{"compound": "LaPt4ZnAl2 intermetallic", "space_group": "R-3m", "method": "r²SCAN", "permittivity at 633 nm (ε1)": -13, "permittivity at 633 nm (ε2)": 23}
{"compound": "Sc2RhGe2 (scandium rhodium germanide)", "space_group": "C2/m", "method": "r²SCAN", "permittivity at 633 nm (ε1)": 4.6, "permittivity at 633 nm (ε2)": 17}
{"compound": "NbVMo6 intermetallic", "space_group": "Amm2", "method": "r²SCAN", "permittivity at 633 nm (ε1)": -0.83, "permittivity at 633 nm (ε2)": 29}
{"compound": "Sc2AgZn intermetallic", "space_group": "Fm-3m", "method": "r²SCAN", "permittivity at 633 nm (ε1)": -0.11, "permittivity at 633 nm (ε2)": 11}
{"compound": "Sc6Ni5Al intermetallic", "space_group": "Cmmm", "method": "r²SCAN", "permittivity at 633 nm (ε1)": 1.6, "permittivity at 633 nm (ε2)": 8.7}
{"compound": "Pd2Ag5Au5 intermetallic", "space_group": "C2/m", "method": "r²SCAN", "permittivity at 633 nm (ε1)": -11, "permittivity at 633 nm (ε2)": 10}
{"compound": "CaGaAs (calcium gallium arsenide)", "space_group": "Pnma", "method": "r²SCAN", "permittivity at 633 nm (ε1)": 20, "permittivity at 633 nm (ε2)": 13}
{"compound": "Sc4PtAgAu2 intermetallic", "space_group": "R-3m", "method": "r²SCAN", "permittivity at 633 nm (ε1)": -4.2, "permittivity at 633 nm (ε2)": 7.0}
{"compound": "Sc3Rh2Si4", "space_group": "C2/m", "method": "r²SCAN", "permittivity at 633 nm (ε1)": 3.0, "permittivity at 633 nm (ε2)": 19}
{"compound": "Y2Ni3Si2 (yttrium nickel silicide)", "space_group": "C2/m", "method": "r²SCAN", "permittivity at 633 nm (ε1)": -2.3, "permittivity at 633 nm (ε2)": 17}
{"compound": "NbMoGaC (niobium molybdenum gallium carbide)", "space_group": "P-3m1", "method": "r²SCAN", "permittivity at 633 nm (ε1)": 3.8, "permittivity at 633 nm (ε2)": 16}
{"compound": "Ti2P (titanium phosphide)", "space_group": "I4/mmm", "method": "r²SCAN", "permittivity at 633 nm (ε1)": -5.1, "permittivity at 633 nm (ε2)": 19}